Simulation summary

| Crystal | Space group | Theory | Volume [Å³ per atom] |
|---|---|---|---|
| SbS2 | C2/m | r²SCAN+rVV10 | 23.9 |